Calculated properties

Task: estimate the r2SCAN result for KPt4B4 (I4/m).
Answer: principal EFG component V_zz at the K site 1.50 ×10²¹ V/m², quadrupole asymmetry parameter for potassium 0.00, absolute value of the nuclear quadrupole coupling constant of potassium 2.18 MHz, position of the highest-frequency peak in the potassium NQR spectrum 1.09 MHz, principal EFG component V_zz at the B site 1.14 ×10²¹ V/m² and quadrupole asymmetry parameter for boron 0.95

Task: estimate the r2SCAN result for V3InO9 (C2/c, no. 15).
Answer: principal EFG component V_zz at the In site -1.90 ×10²¹ V/m², quadrupole asymmetry parameter for indium 0.33, absolute value of the nuclear quadrupole coupling constant of indium 35.5 MHz and position of the highest-frequency peak in the indium NQR spectrum 5.87 MHz

Task: estimate the r2SCAN result for ZrScCSe (P-6m2, no. 187).
Answer: principal EFG component V_zz at the Sc site -0.18 ×10²¹ V/m², quadrupole asymmetry parameter for scandium 0.00, absolute value of the nuclear quadrupole coupling constant of scandium 0.945 MHz, position of the highest-frequency peak in the scandium NQR spectrum 0.203 MHz, principal EFG component V_zz at the Zr site 2.20 ×10²¹ V/m² and quadrupole asymmetry parameter for zirconium 0.00

Q: What does r2SCAN give for AgLi5S3 (C2/c, no. 15)?
A: The principal EFG component V_zz at the Ag site is 2.79 ×10²¹ V/m² and the quadrupole asymmetry parameter for silver is 0.87.

Q: What does r2SCAN give for Ni10GaB3 (Fm-3m)?
A: The principal EFG component V_zz at the Ga site is 0.00 ×10²¹ V/m² and the principal EFG component V_zz at the B site is 0.03 ×10²¹ V/m².

Task: estimate the r2SCAN result for AlGaTa (Cmcm, no. 63).
Answer: principal EFG component V_zz at the Ta site -20.4 ×10²¹ V/m², quadrupole asymmetry parameter for tantalum 0.68, absolute value of the nuclear quadrupole coupling constant of tantalum 1565 MHz, position of the highest-frequency peak in the tantalum NQR spectrum 319 MHz, principal EFG component V_zz at the Ga site 8.38 ×10²¹ V/m² and quadrupole asymmetry parameter for gallium 0.48

Task: estimate the r2SCAN result for CsInO2 (Pna21).
Answer: principal EFG component V_zz at the Cs site -5.20 ×10²¹ V/m², quadrupole asymmetry parameter for cesium 0.62, absolute value of the nuclear quadrupole coupling constant of cesium 0.431 MHz, position of the highest-frequency peak in the cesium NQR spectrum 0.089 MHz, principal EFG component V_zz at the In site -4.01 ×10²¹ V/m² and quadrupole asymmetry parameter for indium 0.17

Task: estimate the r2SCAN+rVV10 result for Cs3GeS3 (C2/m, no. 12).
Answer: principal EFG component V_zz at the Ge site -3.13 ×10²¹ V/m², quadrupole asymmetry parameter for germanium 0.02, absolute value of the nuclear quadrupole coupling constant of germanium 14.9 MHz and position of the highest-frequency peak in the germanium NQR spectrum 2.48 MHz

Task: estimate the r2SCAN result for AlGa2Rh4Y (R-3m, no. 166).
Answer: principal EFG component V_zz at the Y site -3.31 ×10²¹ V/m², quadrupole asymmetry parameter for yttrium 0.00, principal EFG component V_zz at the Ga site 3.21 ×10²¹ V/m², quadrupole asymmetry parameter for gallium 0.00, absolute value of the nuclear quadrupole coupling constant of gallium 13.3 MHz and position of the highest-frequency peak in the gallium NQR spectrum 6.64 MHz

Task: estimate the r2SCAN+rVV10 result for NpBa2Tl3Te6 (C2/m, no. 12).
Answer: principal EFG component V_zz at the Ba site 4.54 ×10²¹ V/m², quadrupole asymmetry parameter for barium 0.17, absolute value of the nuclear quadrupole coupling constant of barium 25.9 MHz and position of the highest-frequency peak in the barium NQR spectrum 13.0 MHz

Task: estimate the r2SCAN+U result for NpZn2RbCl8 (R-3, no. 148).
Answer: principal EFG component V_zz at the Rb site 1.81 ×10²¹ V/m², quadrupole asymmetry parameter for rubidium 0.00, absolute value of the nuclear quadrupole coupling constant of rubidium 5.84 MHz, position of the highest-frequency peak in the rubidium NQR spectrum 2.92 MHz, principal EFG component V_zz at the Zn site -4.92 ×10²¹ V/m² and quadrupole asymmetry parameter for zinc 0.00

Q: What does r2SCAN give for Cr5B2As (I4/mcm, no. 140)?
A: The principal EFG component V_zz at the B site is 0.47 ×10²¹ V/m², the quadrupole asymmetry parameter for boron is 0.53, the absolute value of the nuclear quadrupole coupling constant of boron is 0.458 MHz, the position of the highest-frequency peak in the boron NQR spectrum is 0.240 MHz, the principal EFG component V_zz at the As site is 7.05 ×10²¹ V/m² and the quadrupole asymmetry parameter for arsenic is 0.00.

Q: What does r2SCAN give for ScRu2GaC (Cmcm)?
A: The principal EFG component V_zz at the Sc site is -1.62 ×10²¹ V/m², the quadrupole asymmetry parameter for scandium is 0.18, the absolute value of the nuclear quadrupole coupling constant of scandium is 8.64 MHz, the position of the highest-frequency peak in the scandium NQR spectrum is 1.85 MHz, the principal EFG component V_zz at the Ru site is -6.22 ×10²¹ V/m² and the quadrupole asymmetry parameter for ruthenium is 0.53.

Q: What does r2SCAN give for ZnSc4GeC2 (P-6m2, no. 187)?
A: The principal EFG component V_zz at the Zn site is -3.92 ×10²¹ V/m², the quadrupole asymmetry parameter for zinc is 0.00, the absolute value of the nuclear quadrupole coupling constant of zinc is 11.6 MHz, the position of the highest-frequency peak in the zinc NQR spectrum is 3.47 MHz, the principal EFG component V_zz at the Ge site is -25.9 ×10²¹ V/m² and the quadrupole asymmetry parameter for germanium is 0.00.

Task: estimate the r2SCAN+rVV10 result for α-Hg3S2Cl2 (I2_13, no. 199).
Answer: principal EFG component V_zz at the S site -4.89 ×10²¹ V/m², quadrupole asymmetry parameter for sulfur 0.00, absolute value of the nuclear quadrupole coupling constant of sulfur 8.20 MHz, position of the highest-frequency peak in the sulfur NQR spectrum 4.10 MHz, principal EFG component V_zz at the Cl site -4.75 ×10²¹ V/m² and quadrupole asymmetry parameter for chlorine 0.00

Task: estimate the r2SCAN+rVV10 result for C12H18N2O2 (C2/c, no. 15).
Answer: principal EFG component V_zz at the O site 14.8 ×10²¹ V/m², quadrupole asymmetry parameter for oxygen 0.60, absolute value of the nuclear quadrupole coupling constant of oxygen 9.16 MHz, position of the highest-frequency peak in the oxygen NQR spectrum 2.59 MHz, principal EFG component V_zz at the N site -9.27 ×10²¹ V/m² and quadrupole asymmetry parameter for nitrogen 0.03

Q: What does r2SCAN+rVV10 give for NH4Be(NH3)F3·NH3 (P2_12_12_1, no. 19)?
A: The principal EFG component V_zz at the Be site is 0.058 ×10²¹ V/m², the quadrupole asymmetry parameter for beryllium is 0.20, the absolute value of the nuclear quadrupole coupling constant of beryllium is 0.075 MHz and the position of the highest-frequency peak in the beryllium NQR spectrum is 0.038 MHz.

Q: What does r2SCAN give for Mg2YBa (P4/mmm, no. 123)?
A: The principal EFG component V_zz at the Ba site is -9.66 ×10²¹ V/m², the quadrupole asymmetry parameter for barium is 0.00, the absolute value of the nuclear quadrupole coupling constant of barium is 55.1 MHz, the position of the highest-frequency peak in the barium NQR spectrum is 27.6 MHz, the principal EFG component V_zz at the Y site is 5.30 ×10²¹ V/m² and the quadrupole asymmetry parameter for yttrium is 0.00.

Task: estimate the r2SCAN+rVV10 result for NpAg2Cs2Te4 (C2/m, no. 12).
Answer: principal EFG component V_zz at the Cs site -4.84 ×10²¹ V/m², quadrupole asymmetry parameter for cesium 0.09, absolute value of the nuclear quadrupole coupling constant of cesium 0.401 MHz, position of the highest-frequency peak in the cesium NQR spectrum 0.086 MHz, principal EFG component V_zz at the Ag site -1.03 ×10²¹ V/m² and quadrupole asymmetry parameter for silver 0.39

Task: estimate the r2SCAN+U result for Mo3KCs2F12 (R-3m, no. 166).
Answer: principal EFG component V_zz at the Cs site -3.09 ×10²¹ V/m², quadrupole asymmetry parameter for cesium 0.00, absolute value of the nuclear quadrupole coupling constant of cesium 0.256 MHz, position of the highest-frequency peak in the cesium NQR spectrum 0.055 MHz, principal EFG component V_zz at the K site 3.03 ×10²¹ V/m² and quadrupole asymmetry parameter for potassium 0.00

Task: estimate the r2SCAN result for Al3Pd5La2 (Ibam, no. 72).
Answer: principal EFG component V_zz at the La site 2.33 ×10²¹ V/m², quadrupole asymmetry parameter for lanthanum 0.39, absolute value of the nuclear quadrupole coupling constant of lanthanum 11.6 MHz and position of the highest-frequency peak in the lanthanum NQR spectrum 2.44 MHz

Q: What does r2SCAN+rVV10 give for Sr6Si2ON (Fm-3m, no. 225)?
A: The principal EFG component V_zz at the Sr site is -15.0 ×10²¹ V/m², the quadrupole asymmetry parameter for strontium is 0.00, the absolute value of the nuclear quadrupole coupling constant of strontium is 111 MHz, the position of the highest-frequency peak in the strontium NQR spectrum is 18.4 MHz, the principal EFG component V_zz at the Si site is 0.00 ×10²¹ V/m² and the principal EFG component V_zz at the O site is 0.00 ×10²¹ V/m².

Task: estimate the r2SCAN result for RuRb2O2F4 (C2/m, no. 12).
Answer: principal EFG component V_zz at the Rb site -1.32 ×10²¹ V/m², quadrupole asymmetry parameter for rubidium 0.37, absolute value of the nuclear quadrupole coupling constant of rubidium 4.27 MHz, position of the highest-frequency peak in the rubidium NQR spectrum 2.18 MHz, principal EFG component V_zz at the Ru site -13.4 ×10²¹ V/m² and quadrupole asymmetry parameter for ruthenium 0.07

Q: What does r2SCAN+U give for V2MnRaLi2O8 (P-3, no. 147)?
A: The principal EFG component V_zz at the Li site is 0.082 ×10²¹ V/m², the quadrupole asymmetry parameter for lithium is 0.00, the absolute value of the nuclear quadrupole coupling constant of lithium is 0.080 MHz, the position of the highest-frequency peak in the lithium NQR spectrum is 0.040 MHz, the principal EFG component V_zz at the Ra site is -15.7 ×10²¹ V/m² and the quadrupole asymmetry parameter for radium is 0.00.

Task: estimate the r2SCAN result for Pt12ZrSc3 (P4/mmm, no. 123).
Answer: principal EFG component V_zz at the Zr site -0.39 ×10²¹ V/m², quadrupole asymmetry parameter for zirconium 0.00, absolute value of the nuclear quadrupole coupling constant of zirconium 1.66 MHz and position of the highest-frequency peak in the zirconium NQR spectrum 0.498 MHz

Task: estimate the r2SCAN result for Rh2Y2Ge (C2/c, no. 15).
Answer: principal EFG component V_zz at the Y site 6.64 ×10²¹ V/m², quadrupole asymmetry parameter for yttrium 0.89, principal EFG component V_zz at the Rh site 13.3 ×10²¹ V/m², quadrupole asymmetry parameter for rhodium 0.88, principal EFG component V_zz at the Ge site -5.31 ×10²¹ V/m² and quadrupole asymmetry parameter for germanium 0.41

Q: What does r2SCAN give for Hf4GaBi (I422)?
A: The principal EFG component V_zz at the Hf site is 9.83 ×10²¹ V/m², the quadrupole asymmetry parameter for hafnium is 0.40, the absolute value of the nuclear quadrupole coupling constant of hafnium is 801 MHz, the position of the highest-frequency peak in the hafnium NQR spectrum is 169 MHz, the principal EFG component V_zz at the Ga site is 11.4 ×10²¹ V/m² and the quadrupole asymmetry parameter for gallium is 0.00.

Q: What does r2SCAN give for CuLa2Ge3 (Pmm2, no. 25)?
A: The principal EFG component V_zz at the Cu site is 2.50 ×10²¹ V/m², the quadrupole asymmetry parameter for copper is 0.71, the absolute value of the nuclear quadrupole coupling constant of copper is 13.3 MHz and the position of the highest-frequency peak in the copper NQR spectrum is 7.17 MHz.

Q: What does r2SCAN give for WPtSrO6 (P312, no. 149)?
A: The principal EFG component V_zz at the Sr site is -3.42 ×10²¹ V/m², the quadrupole asymmetry parameter for strontium is 0.00, the absolute value of the nuclear quadrupole coupling constant of strontium is 25.2 MHz, the position of the highest-frequency peak in the strontium NQR spectrum is 4.20 MHz, the principal EFG component V_zz at the W site is 14.9 ×10²¹ V/m² and the quadrupole asymmetry parameter for tungsten is 0.00.

Q: What does r2SCAN give for BaAu2F8 (I422)?
A: The principal EFG component V_zz at the Ba site is -3.06 ×10²¹ V/m², the quadrupole asymmetry parameter for barium is 0.00, the absolute value of the nuclear quadrupole coupling constant of barium is 17.5 MHz, the position of the highest-frequency peak in the barium NQR spectrum is 8.74 MHz, the principal EFG component V_zz at the F site is 22.0 ×10²¹ V/m² and the quadrupole asymmetry parameter for fluorine is 0.03.

Task: estimate the r2SCAN+rVV10 result for Cs2AgAt5 (Fmmm).
Answer: principal EFG component V_zz at the Cs site 3.20 ×10²¹ V/m², quadrupole asymmetry parameter for cesium 0.83, absolute value of the nuclear quadrupole coupling constant of cesium 0.265 MHz, position of the highest-frequency peak in the cesium NQR spectrum 0.053 MHz, principal EFG component V_zz at the Ag site -14.0 ×10²¹ V/m² and quadrupole asymmetry parameter for silver 0.08

Task: estimate the r2SCAN result for K4RaH6 (Cmcm).
Answer: principal EFG component V_zz at the Ra site -12.5 ×10²¹ V/m² and quadrupole asymmetry parameter for radium 0.25